With r2SCAN meta-GGA, we obtain for Mn2Fe2Co in R-3m a crystallographic density D_x of 7.35 g cm⁻³, a formation energy with respect to competing phases of 203 meV atom⁻¹, an E_coh per atom of 4.04 eV per atom and a D(E_F) of 0.53 per eV per atom.
With r2SCAN+rVV10, we obtain for monoclinic F2 H1 O4 P1 Zr1 in No. 12 a crystallographic density D_x of 3.10 g cm⁻³, a formation energy with respect to competing phases of 22 meV atom⁻¹ and an E_coh per atom of 5.68 eV per atom.
With r2SCAN meta-GGA, we obtain for monoclinic F1 Rh1 Se3 Sr2 in No. 7 a crystallographic density D_x of 5.38 g cm⁻³ and a formation energy with respect to competing phases of 66 meV atom⁻¹.
With r2SCAN meta-GGA, we obtain for AlSi in P-3 a crystallographic density D_x of 2.48 g cm⁻³, a formation energy with respect to competing phases of 79 meV atom⁻¹, an E_coh per atom of 4.05 eV per atom and a D(E_F) of 0.23 per eV per atom.
Calculations on trigonal C1 In8 in No. 164 with r2SCAN meta-GGA yield a crystallographic density D_x of 6.56 g cm⁻³, an E_coh per atom of 2.95 eV per atom and a D(E_F) of 0.39 per eV per atom.
With r2SCAN meta-GGA, we obtain for tetragonal Co4 Ni1 in No. 87 a crystallographic density D_x of 9.14 g cm⁻³, a formation energy with respect to competing phases of 27 meV atom⁻¹, an E_coh per atom of 4.70 eV per atom and a D(E_F) of 0.90 per eV per atom.
With DFT (PBEsol), we obtain for TaN in P-6m2 a crystallographic density D_x of 15.27 g cm⁻³, a formation energy with respect to competing phases of 22 meV atom⁻¹ and a D(E_F) of 0.08 per eV per atom. Experiment gives TaN (hexagonal, P-62m) a density of 14.36 g/cm³ (theoretical density).
With r2SCAN meta-GGA, we obtain for monoclinic Ba4 Co1 S5 in No. 14 a crystallographic density D_x of 4.29 g cm⁻³, a formation energy with respect to competing phases of 11 meV atom⁻¹ and an E_coh per atom of 4.80 eV per atom.